## SrSiN2 in P21/c, no. 14
r2SCAN+rVV10 results
ρ_calc: 4.38 g/cm³
energy above the convex hull of competing phases: -93 meV per atom
cohesive energy: 5.55 eV/atom

## Fe5AsN4 in P-3m1, no. 164
r2SCAN+rVV10 results
maximum local magnetic moment: 2.99 μ_B
magnetisation μ0M: 0.00 T
magnitude of the spin polarization at the Fermi level: 0.00 %
energy advantage of parallel spin alignment over the best alternative arrangement: -151 meV per magnetic atom

## MnSiN2 (manganese silicon nitride) in Pna21, no. 33
r2SCAN meta-GGA results
ρ_calc: 4.31 g/cm³
energy above the convex hull of competing phases: 7 meV per atom
cohesive energy: 5.41 eV/atom
experiment: density = 4.22 g/cm³ (β-NaFeO2 type, directly measured, not X-ray)

## Li2Ti2Te3 in P63/mmc, no. 194
r2SCAN meta-GGA results
ρ_calc: 4.97 g/cm³
energy above the convex hull of competing phases: 110 meV per atom
cohesive energy: 3.63 eV/atom

## NiTaN2 in R-3m, no. 166, double counting: following, bands: r2scan, kelvin: 600
r2SCAN+DMFT at 600 K results
magnetic-ion character at the poorer band edge in DMFT, set to 0 if gapless or if a wide band determines the gap: 64 %

## Li3CoMnGaMo2O8 in P2, no. 3
r2SCAN+U results
cell volume per atom: 9.8 Å³/atom

## Ba2AgTaO5 in I4/mmm, no. 139
r2SCAN meta-GGA results
cell volume per atom: 16.6 Å³/atom

## Fe2Rh3Si in R-3m, no. 166
r2SCAN meta-GGA results
ΔEf: -0.45 eV/atom

## ZnMo2O6 in P1, no. 1
HSE06 hybrid DFT results
computed band-gap energy: 1.67 eV

## ZrMoO5 in C2/c, no. 15
r2SCAN meta-GGA results
cell volume per atom: 16.5 Å³/atom

## MgB26 in P-4n2, no. 118
SCAN results
cell volume per atom: 7.4 Å³/atom

## CeMnFeB6 in Imm2, no. 44
r2SCAN meta-GGA results
ΔEf: -0.54 eV/atom

## ordered In2.5Al0.5O2 in P-3m1, no. 164
r2SCAN meta-GGA results
ΔEf: -1.57 eV/atom

## WGaSi in Pbcm, no. 57
r2SCAN meta-GGA results
ρ_calc: 9.88 g/cm³
energy above the convex hull of competing phases: 67 meV per atom
cohesive energy: 5.29 eV/atom
N(EF): 0.22 per eV per atom

## CuCoCr2Te6 in R3m, no. 160
r2SCAN+rVV10 results
ρ_calc: 6.85 g/cm³
energy above the convex hull of competing phases: 30 meV per atom
cohesive energy: 3.47 eV/atom
N(EF): 0.38 per eV per atom

## Al2SnTe in I-42d
r2SCAN+rVV10 results
computed band-gap energy: 1.34 eV

## Cu4ZnO3 in C2, no. 5
r2SCAN meta-GGA results
ΔEf: -0.67 eV/atom

## Sb2Se2S in R-3m
G0W0@HSE06 with spin-orbit coupling results
E_inv (G0W0, negative for inverted bands): 0.37 eV
G₀W₀ margin of the topological class: 0.37 eV
lasting inversion energy from one-shot GW: 0.37 eV

## InVTe3 in C2/m, no. 12
r2SCAN+rVV10 results
ρ_calc: 6.01 g/cm³
energy above the convex hull of competing phases: 94 meV per atom
cohesive energy: 3.43 eV/atom
N(EF): 0.33 per eV per atom

## BaCo2Ge2 in I4/mmm
r2SCAN meta-GGA results
maximum local magnetic moment: 1.30 μ_B
magnetisation μ0M: 0.00 T
magnitude of the spin polarization at the Fermi level: 0.00 %
energy advantage of parallel spin alignment over the best alternative arrangement: -25.6 meV per magnetic atom

## LaHfTaO6 in P21/m, no. 11
r2SCAN+rVV10 results
cell volume per atom: 14.1 Å³/atom

## Pt2Au2IrO5 in Pmn21
r2SCAN meta-GGA results
remark: the magnetic order is undecided
maximum local magnetic moment: 0.19 μ_B
magnetisation μ0M: 0.00 T
magnitude of the spin polarization at the Fermi level: 0.00 %
energy advantage of parallel spin alignment over the best alternative arrangement: -2 meV per magnetic atom

## CuNi2CrO6 in P-1
r2SCAN+U results
ρ_calc: 5.20 g/cm³
energy above the convex hull of competing phases: 78 meV per atom

## HfTaN3 in R3c, no. 161
r2SCAN meta-GGA results
magnetization M: 0.00 Bohr magnetons per atom

## Mn2O3 (manganese(III) oxide) in C2/c, no. 15
r2SCAN+U results
ρ_calc: 5.05 g/cm³
experiment: Mn2O3 (phase not stated): density = 4940 kg/m³

## TiWS4 in P63/mmc, no. 194
r2SCAN meta-GGA results
ΔEf: -1.17 eV/atom

## VPd5Te in P4/mmm, no. 123, double counting: fixed, bands: r2scan, kelvin: 600
r2SCAN+DMFT at 600 K with a fixed double counting, paramagnetic results
DMFT spectral gap in the paramagnetic state: 0.0 eV
maximum persistent local magnetic moment along one axis in the paramagnetic state (DMFT): 2.10 μ_B
highest DMFT-calculated instantaneous local moment along the quantization axis: 2.57 μ_B

## CsNaSrSi4 in P213, no. 198
HSE06 hybrid DFT results
computed direct band gap: 2.24 eV
computed SOC-corrected band gap: 2.19 eV

## LuZn11 in Pm-3m, no. 221
r2SCAN meta-GGA results
ρ_calc: 8.08 g/cm³
energy above the convex hull of competing phases: -4 meV per atom
cohesive energy: 1.90 eV/atom
N(EF): 0.21 per eV per atom

## Ag2SiO3 (silver metasilicate) in Cmc21, no. 36
DD-r2SCANH with spin-orbit coupling results
Eg^dir − Eg (DD-r2SCANH): 0.30 eV

## BaHf5Sn3 in Pmmm, no. 47
r2SCAN meta-GGA results
magnetization M: 0.00 Bohr magnetons per atom

## Co2Be9Si in P-4m2, no. 115
r2SCAN meta-GGA results
ρ_calc: 3.90 g/cm³
energy above the convex hull of competing phases: -59 meV per atom
cohesive energy: 4.25 eV/atom